cubic BeFeTi₂ (space group Fm3̄m) was studied in DFT-PBE, where its formation energy from the elements equals -0.23 eV atom⁻¹.

NbSb2 (space group C2/m) was studied in PET-MAD corrected by r2SCAN, where its latent heat of fusion per unit volume of the cold crystal equals 2.46 kJ/cm³.

Within DFT-r2SCAN, BaNiRuAs2 (space group P4/nmm) is found to have a volume of 20.9 Å³/atom.

tetragonal CuOs₄Zr₅ (space group P4/nmm) was studied in DFT-r2SCAN, where its formation energy ΔEcp relative to the most competing phases equals 12 meV/atom, its atomization energy per atom equals 7.00 eV atom⁻¹ and its Fermi-level density of states equals 0.54 per eV per atom.